Simulation summary

[PET-MAD-S 1.6 (machine-learned potential)] TaWS4 (space group R3m), Bi_S defect (site 4 of 4), 1 in every 16 substituted (remark: doubtful: it includes the strain energy of another functional's geometry): energy of substitution = 2.61 eV
[PBE0-1/3] CaMg6VO8 (space group P4/mmm), neutral Va_O defect (next to 1 Ca and 5 Mg), supercell of 32 atoms: theoretical gap between the highest occupied and lowest unoccupied levels = 4.025 eV, total magnetic moment per cell = 6 μ_B, highest spin moment of any atom = 2.414 μ_B
[PET-OMat-S (machine-learned potential)] LaCe2Fe3Ge9 (space group Fmm2): V/N = 18.6 Å³/atom
[r2SCAN] Sc6PtSe2 (space group P-62m), neutral Pt_Sc defect (4-fold site), supercell of 27 atoms: electronic DOS in a window of about ±0.4 eV centered on the Fermi energy = 0.822 states/eV per atom
[r2SCAN] CoCu2Al2 (space group I4mm), Ni substituting for Co, 1 in 5: electronic DOS in a window of about ±0.4 eV centered on the Fermi energy = 0.372 states/eV per atom, spin polarization near EF = -16.45 %, total magnetic moment per cell = 3.77 μ_B, highest spin moment of any atom = 1.083 μ_B
[HSE06] CaBSi(11-20) (space group P-6m2), 8.8 Å thick (remark: doubtful: it includes the strain energy of another functional's geometry): E_surf = 1.53 J m-2
[LDA] TaRh2Ni(100) (space group I4/mmm), 7.7 Å thick: electronic DOS in a window of about ±0.2 eV centered on the Fermi energy = 0.898 states/eV per atom
[PBEsol] Ta2VFe3(10-10) (space group P63/mmc), 8.4 Å thick: ⟨dNN⟩ = 2.442 Å, vertical distance between the film's topmost and bottommost nuclei = 7.091 Å, shortest nearest-neighbor distance = 2.200 Å
[SevenNet-0 (machine-learned potential)] K5F4Cl (space group R-3m), neutral F vacancy (site 1 of 2), 40-atom cell, from the pure elements: formation enthalpy = 3.86 eV
[r2SCAN] ZnGa2Se4 (zinc gallium selenide) (space group P-42m), As_Se defect, 1 in every 16 substituted: theoretical width of the largest electronic gap close to EF = 0.737 eV, theoretical gap between the highest occupied and lowest unoccupied levels = 0.737 eV [lab value: undoped ZnGa2Se4 (phase not stated): band gap 2.2 eV (298 K, approximate value)]
[r2SCAN] W2Mo7Pt3 (space group Pm), Zr_W defect (site 2 of 2), 1 in every 4 substituted: unit cell dimension a = 5.637 Å, unit-cell edge length b = 3.934 Å, c lattice constant = 8.968 Å, doped-site bond distance d_avg, averaged over the 12 nearest neighbours = 2.889 Å, atomic volume change ΔΩ/Ω0 = 1.659 %
[r2SCAN] ScZrIn(100) (space group I4mm), 4.9 Å thick: electronic DOS in a window of about ±0.2 eV centered on the Fermi energy = 1.317 states/eV per atom
[PBEsol+SOC] Mg4NiO5 (space group C2/m), (100) surface, 4.3 Å film: WF = 4.30 eV
[PBEsol] ordered Sr3Al0.5Ga1.5As4 (space group P1): electron effective mass = 0.32 m_e
[HSE06] ordered Mg0.4Cd0.6S0.6Se0.4(100) (space group Imm2), 8.3 Å thick: theoretical lowest direct band-gap energy E_dir = 2.781 eV
[r2SCAN] Ti3V2C5, (010)-oriented film, ≈8-Å-thick layer: WF = 4.16 eV